Calculated properties

## demicheleite-(Br) (BiSBr), -1% biaxial strain in the (010) plane
PBE+D3(BJ) results
longest Bi bond length in the first coordination shell: 3.048 angstrom

## lepidocrocite (HFeO2) (space group Cmcm), at 2.5 GPa
LAK results
remark: not the ground state
largest atomic spin magnetic moment: 4.204 μ_B
experiment: HFeO2 (α (goethite), Pnma) at ambient pressure: ordered moment 4 μB (for Fe)

## Rh2O3(II)-type In2O3
MACE-MPA-0 (machine-learned potential) results
formation energy: -1.7 eV per atom
experiment: In2O3 (Ia-3): formation enthalpy -930.9 kJ/mol (298 K)

## HfTiO4 (space group Pmc21)
DFT-LDA results
computed Eg: 2.7 eV
experiment: HfTiO4 (orthorhombic, Pbcn): optical gap 3.42 eV (film, annealed, indirect allowed transition, XPS Hf:Ti 0.38:0.62, optical absorption)

## monoclinic ordered Ta0.5Nb0.5As0.5P0.5 (space group Cm), +2.4% uniaxial strain along [010]
GGA-PBE results
computed Eg: 0.0 eV

## Cu2HgSiSe4 (space group I-4), -2.4% biaxial strain in the (001) plane, other dimensions held
GGA-PBE results
remark: doubtful
direction-averaged in-plane stress σip (positive for tension): -3.433 GPa

## tetragonal Sn5MgO6 (space group P4mm), +1.5% biaxial strain in the (001) plane
PET-OMAD-S+D3(BJ) (machine-learned potential) results
mean atomic volume: 16 Å^3/atom

## rhombohedral Al2AsBi (space group R3m), on the lattice of Al2AsSb
GGA-PBE results
mean NN distance: 2.526 angstrom
mean bond length between the Bi site and its 4 nearest neighbours: 2.670 angstrom